First-principles data

SrAgO2 in P4/mmm by HSEsol+SOC -> DOS within ~0.2 eV of E_F 0.127 states/eV per atom
rock-salt HfN in Fm-3m by LAK -> DOS within ~0.2 eV of E_F 0.300 states/eV per atom, average Fermi velocity 10.99 10⁵ m/s
ZrRuSe in F-43m, lattice fixed to that of ZrRuTe by AM05 -> DOS within ~0.2 eV of E_F 0.264 states/eV per atom, average Fermi velocity 2.511 10⁵ m/s
NiLiZn5 in P4/mmm by hybrid DFT (HSE06) -> DOS within ~0.2 eV of E_F 0.322 states/eV per atom
AgCuAl4 in R-3m by DFT (r2SCAN) -> DOS within ~0.2 eV of E_F 0.271 states/eV per atom, polarization-averaged intraband plasma energy 7.657 eV, ω_p (basal plane) 7.765 eV, ħω_p,c 7.438 eV, product of resistivity and electron mean free path, averaged over directions 10.21 10⁻¹⁶ Ω m², resistivity–mean free path product in the basal plane 9.878 10⁻¹⁶ Ω m²
InAl3N2As2 in P3m1, at 10 GPa by HISS -> DOS within ~0.2 eV of E_F 0.020 states/eV per atom
HfAl7 in Fm-3m by hybrid DFT (HSE06) -> DOS within ~0.2 eV of E_F 0.460 states/eV per atom
Mg2LuAg in F-43m by rev-vdW-DF2 -> DOS within ~0.2 eV of E_F 0.596 states/eV per atom, average Fermi velocity 5.295 10⁵ m/s